First-principles data

When uranium digermanide (UGe2) (space group #63) (no spin) is calculated with DFT (r2SCAN), the average volume per atom is 20 Å^3/atom.
We ran DFT (r2SCAN) on RbRhF4 (space group #15) and found that its ρ is 4.87 g/cc and its atomization energy per atom is 3.89 eV atom⁻¹.
We ran r2SCAN+rVV10 on Ti2SnGeO6 (space group R3) and found that its formation enthalpy is -2.5 eV atom⁻¹.
When K2Cu2NiO4 (space group #12) is calculated with DFT (r2SCAN), the ρ is 3.82 g/cc, the energy relative to the most stable decomposition products is 45 meV per atom and the atomization energy per atom is 3.93 eV atom⁻¹.
When GeSi2O6 (space group I-42m) is calculated with hybrid DFT (HSE06), the calculated energy gap is 6.9 eV.
We ran DFT (r2SCAN) on Rb2AgTaS4 (space group #70) and found that its ρ is 4.03 g/cc, its energy relative to the most stable decomposition products is -8 meV per atom and its atomization energy per atom is 4.25 eV atom⁻¹.
When FePt2Cu (space group #123) is calculated with DFT (r2SCAN), the net magnetization is 0.0 μ_B/atom.
When KBiFe2O5 (space group #123) is calculated with r2SCAN+rVV10, the largest site-resolved magnetic moment is 3.52 Bohr magnetons, the μ_0M is 0.00 T and the energy gain of the FM state over the most stable alternative spin configuration is -421 meV per magnetic atom.
When KFeI4 (space group #125) is calculated with r2SCAN+U, the average volume per atom is 44 Å^3/atom.
We ran r2SCAN+rVV10 on Na3MnAgBi2 (space group #5) and found that its net magnetization is 0.0 μ_B/atom.
When Tl3AsS3 (space group R3m) is calculated with G0W0 from r2SCAN (with r2SCAN's spin-orbit coupling added), the calculated lowest direct G₀W₀ quasiparticle gap including SOC is 1.76 eV and the calculated G0W0+SOC direct–fundamental gap difference is 0.00 eV.
When Ta3BeN (space group Cmcm) is calculated with DFT (r2SCAN), the formation enthalpy is -0.8 eV atom⁻¹.